First-principles data

Ba₄Sb₂SiS₁₁ (Cmc2₁) by r2SCAN+rVV10 shifted to the HSE06 gap -> refractive index at 589 nm (along a) 2.72, refractive index at 589 nm (along b) 2.71, refractive index at 589 nm (along c) 2.56
Rb₂DyTmSe₄ (P2/m) by r2SCAN+rVV10 shifted to the HSE06 gap -> refractive index at 589 nm (perpendicular to the ab plane) 2.31, refractive index at 589 nm (along b) 2.45, refractive index at 589 nm (along a) 2.45
rhombohedral lanthanum nickel manganite (R3̄) by r2SCAN+U shifted to the HSE06 gap -> refractive index at 589 nm (across c) 2.55, refractive index at 589 nm (along c) 2.50
Na₂SrMnBr₈ (P2/m) by r2SCAN+U+rVV10 shifted to the HSE06 gap -> refractive index at 589 nm (along b) 1.40, refractive index at 589 nm (at 40° from a) 1.61, refractive index at 589 nm (at 22° from c) 2.08
bromine chloride (BrCl) (Cmcm) by r2SCAN+rVV10 shifted to the HSE06 gap -> refractive index at 589 nm (along a) 1.66, refractive index at 589 nm (along b) 2.36, refractive index at 589 nm (along c) 3.13
Li5InO4 (P2/m) by r2SCAN shifted to the HSE06 gap -> refractive index at 589 nm (at 18° from c) 1.77, refractive index at 589 nm (along b) 1.78, refractive index at 589 nm (at 21° from a) 1.80
TbHoCl6 (C2) by r2SCAN+rVV10 shifted to the HSE06 gap -> refractive index at 589 nm (perpendicular to the ab plane) 1.74, refractive index at 589 nm (along a) 1.77, refractive index at 589 nm (along b) 1.77
AgSb2O6 (C2/m) by r2SCAN shifted to the HSE06 gap -> refractive index at 589 nm (along b) 2.80, refractive index at 589 nm (at 40° from c) 3.39, refractive index at 589 nm (at 46° from a) 6.58
CsKTiS₃ (C2/c) by r2SCAN+rVV10 shifted to the HSE06 gap -> refractive index at 589 nm (nearly perpendicular to the bc plane) 2.21, refractive index at 589 nm (along b) 2.46, refractive index at 589 nm (at 3° from c) 2.68
Lu₂Cu₂O₅ (Pna2₁) by r2SCAN shifted to the HSE06 gap -> refractive index at 589 nm (along a) 2.11, refractive index at 589 nm (along b) 2.00, refractive index at 589 nm (along c) 2.09
Cs₃Bi(PO₄)₂ (P3̄m1) by r2SCAN shifted to the HSE06 gap + SOC -> refractive index at 589 nm (across c) 1.79, refractive index at 589 nm (along c) 1.78
Na₄MnNp₃N₈ (P1̄) by r2SCAN shifted to the HSE06 gap -> refractive index at 589 nm (at 55° from c) 1.16, refractive index at 589 nm (nearly perpendicular to the ac plane) 2.29, refractive index at 589 nm (at 30° from a) 3.36
trititanium pentoxide (Ti₃O₅) (Cmc2₁) by r2SCAN+U shifted to the HSE06 gap -> refractive index at 589 nm (along a) 2.65, refractive index at 589 nm (along b) 2.48, refractive index at 589 nm (along c) 2.46; vs measured: Ti3O5 (C2/m): refractive index 2.32 (at 589 nm, greatest principal value)
Cs₂CaCdAs₂ (P4̄m2) by r2SCAN+rVV10 shifted to the HSE06 gap -> refractive index at 589 nm (across c) 3.20, refractive index at 589 nm (along c) 3.12
RbLiUSe₃ (Cmcm) by r2SCAN+rVV10 shifted to the HSE06 gap -> refractive index at 589 nm (along a) 2.44, refractive index at 589 nm (along b) 2.17, refractive index at 589 nm (along c) 2.46
ZrSeSI₂ (P1̄) by r2SCAN+rVV10 shifted to the HSE06 gap -> refractive index at 589 nm (at 46° from c) 2.79, refractive index at 589 nm (at 37° from b) 2.86, refractive index at 589 nm (at 27° from a) 2.98
strontium carbonate (SrCO₃) (P2₁/m) by r2SCAN shifted to the HSE06 gap -> refractive index at 589 nm (at 21° from c) 1.52, refractive index at 589 nm (along b) 1.69, refractive index at 589 nm (at 39° from a) 1.69; vs measured: SrCO3 (Pnma): refractive index 1.61 (at 589 nm)
La₂(CN₂)NBr (Cmmm) by r2SCAN shifted to the HSE06 gap -> refractive index at 589 nm (along a) 2.27, refractive index at 589 nm (along b) 2.35, refractive index at 589 nm (along c) 2.22
tellurium disulfide (TeS₂) (P3̄m1) by r2SCAN+rVV10 shifted to the HSE06 gap -> refractive index at 589 nm (across c) 5.56, refractive index at 589 nm (along c) 4.28
CdRuCl₆ (C2/m) by r2SCAN+rVV10 shifted to the HSE06 gap -> refractive index at 589 nm (at 32° from a) 2.08, refractive index at 589 nm (along b) 2.16, refractive index at 589 nm (at 12° from c) 2.39
LaMg₂ZnP₃ (P6₃/mmc) by r2SCAN shifted to the HSE06 gap -> refractive index at 589 nm (across c) 4.04, refractive index at 589 nm (along c) 3.69
CsRb₂TcCl₈ (P2/m) by r2SCAN+rVV10 shifted to the HSE06 gap -> refractive index at 589 nm (along a) 1.39, refractive index at 589 nm (along b) 1.87, refractive index at 589 nm (perpendicular to the ab plane) 1.87
Ag3AsO4 (C2/c) by r2SCAN shifted to the HSE06 gap -> refractive index at 589 nm (at 45° from a) 2.26, refractive index at 589 nm (along b) 2.37, refractive index at 589 nm (at 20° from c) 2.37
LaAlS3 (P21/c) by r2SCAN shifted to the HSE06 gap -> refractive index at 589 nm (along b) 2.50, refractive index at 589 nm (at 52° from c) 2.54, refractive index at 589 nm (at 26° from a) 2.58
AlB₁₂C₂ (Cm) by r2SCAN shifted to the HSE06 gap -> refractive index at 589 nm (at 16° from a) 2.05, refractive index at 589 nm (along b) 2.71, refractive index at 589 nm (at 47° from c) 2.76
tin(IV) pyrophosphate (SnP₂O₇) (P2₁/c) by r2SCAN shifted to the HSE06 gap -> refractive index at 589 nm (at 39° from c) 1.59, refractive index at 589 nm (at 14° from a) 1.60, refractive index at 589 nm (along b) 1.60
CaAsO₂Cl (P2₁/m) by r2SCAN shifted to the HSE06 gap -> refractive index at 589 nm (at 26° from a) 1.81, refractive index at 589 nm (at 11° from c) 1.91, refractive index at 589 nm (along b) 1.99
C7H9N3S (P21/c) by r2SCAN+rVV10 shifted to the HSE06 gap -> refractive index at 589 nm (at 33° from a) 1.69, refractive index at 589 nm (along b) 1.88, refractive index at 589 nm (at 32° from c) 2.00
CaMg₃Br₈ (R3̄m) by r2SCAN+rVV10 shifted to the HSE06 gap -> refractive index at 589 nm (across c) 1.87, refractive index at 589 nm (along c) 1.84
SrBi2F8 (C2/m) by r2SCAN shifted to the HSE06 gap + SOC -> refractive index at 589 nm (at 34° from c) 1.78, refractive index at 589 nm (at 21° from a) 1.81, refractive index at 589 nm (along b) 1.81
Tl₃Sc₂USe₆ (C2/m) by r2SCAN+rVV10 shifted to the HSE06 gap -> refractive index at 589 nm (at 24° from a) 2.25, refractive index at 589 nm (at 24° from b) 2.35, refractive index at 589 nm (nearly perpendicular to the ab plane) 2.88
MgMnV₄O₁₂ (C2) by r2SCAN+U shifted to the HSE06 gap -> refractive index at 589 nm (at 3° from c) 2.04, refractive index at 589 nm (along b) 2.20, refractive index at 589 nm (nearly perpendicular to the bc plane) 2.28